Computed values

VCu2RbS4 (Ama2), Cu monovacancy, 4a site (0, 0, 0.26), most favorable growth conditions for the defect
functional: r2SCAN with HSE06 band edges
formation energy with the Fermi level at midgap: 0.24 eV